Crystal & Functional & Remark & E$_v$(film) - E$_v$(substrate) [eV] & E$_c$(film) - E$_c$(substrate) [eV] \\
\hline
rhombohedral Sr$_2$NBr (10$\bar{1}$4) deposited on post-perovskite CaPtO$_3$ (010) & r2SCAN+rVV10 with HSE06 band edges & - & -0.757 & -0.987 \\
hexagonal BN (0001) deposited on rhombohedral RbLaO$_2$ (10$\bar{1}$4), fit 2 & r2SCAN+rVV10 with HSE06 band edges & - & -2.18 & -1.40 \\
cubic CdS (110) deposited on tetragonal SrS$_2$ (112) & r2SCAN+rVV10 with HSE06 band edges & - & -0.891 & -1.16 \\
cubic KMgF$_3$ (100) deposited on cubic AlP (100) & r2SCAN+rVV10 with HSE06 band edges & - & -4.69 & 2.84 \\
cubic InP (110) deposited on cubic CoAl$_2$O$_4$ (110) & r2SCAN+rVV10 with HSE06 band edges & - & 1.61 & -2.09 \\
orthorhombic Tl$_2$BeF$_4$ (001) deposited on orthorhombic CsPbBr$_3$ (010) & r2SCAN+rVV10 with HSE06 band edges & - & -2.27 & 1.13 \\
I4/mmm SnF4(001) on Pm-3m PbTiO3(100) & r2SCAN+rVV10 with HSE06 band edges & - & -5.65 & -2.81 \\
Fd-3m Si(111) on Cm ScAl3N4(010) [wurtzite (11-20)] & r2SCAN+rVV10 with HSE06 band edges & - & 2.71 & -1.22 \\
cubic LiBr (100) deposited on tetragonal SrTiN$_2$ (001), fit 2 & r2SCAN+rVV10 with HSE06 band edges & - & -3.10 & 1.12 \\
F-43m GaN(110) on F-43m SiGe(110) & r2SCAN+rVV10 with HSE06 band edges & - & -2.22 & -0.229 \\
perovskite YScO$_3$ (001) deposited on cubic Mg$_2$Sn (110) & r2SCAN+rVV10 with HSE06 band edges & - & -4.40 & 1.86 \\
tetragonal LaOF (100) deposited on cubic SiGe (110) & r2SCAN+rVV10 with HSE06 band edges & - & -4.11 & 1.28 \\
cubic KCl (100) deposited on cubic CdTe (110) & r2SCAN+rVV10 with HSE06 band edges & - & -2.82 & 2.48 \\
Fm-3m KF(100) on F-43m ZnS(100) & r2SCAN+rVV10 with HSE06 band edges & - & -3.75 & 1.25 \\
cubic BaO (100) deposited on cubic Ge (100), fit 3 & r2SCAN+rVV10 with HSE06 band edges & - & -1.90 & 0.653 \\
trigonal MgI$_2$ (0001) deposited on rhombohedral RbHoSe$_2$ (0001) & r2SCAN+rVV10 with HSE06 band edges & 4f levels left out & -4.04 & -2.46 \\
rhombohedral Ga$_2$O$_3$ (01$\bar{1}$2) deposited on orthorhombic MgSiN$_2$ (010) & r2SCAN+rVV10 with HSE06 band edges & - & -0.889 & -1.84 \\
cubic NaCl (110) deposited on 2H-AgAlO$_2$ (10$\bar{1}$0) & r2SCAN+rVV10 with HSE06 band edges & - & -2.52 & 1.29 \\
zinc-blende ZnTe (111)B deposited on trigonal Ag$_2$BaS$_2$ (0001) & r2SCAN+rVV10 with HSE06 band edges & - & 0.770 & 0.817 \\
rhombohedral Bi$_2$Se$_3$ (0001) deposited on rhombohedral AlF$_3$ (01$\bar{1}$2) & r2SCAN+rVV10 with HSE06 band edges & - & 7.66 & -2.87 \\
cubic CaO (100) deposited on tetragonal Si$_3$Ge (110) [diamond structure (100)] & r2SCAN+rVV10 with HSE06 band edges & - & -3.66 & 0.825 \\
trigonal MgCl$_2$ (0001) deposited on P-AuBr (001) & r2SCAN+rVV10 with HSE06 band edges & - & -3.12 & 1.37 \\
hexagonal BN (0001) deposited on trigonal Ho$_2$O$_2$Se (0001) & r2SCAN+rVV10 with HSE06 band edges & 4f levels left out & -1.92 & 0.632 \\
Fm-3m BaF2(110) on Cmcm Ta3N5(001) & r2SCAN+rVV10 with HSE06 band edges & - & -5.18 & 1.42 \\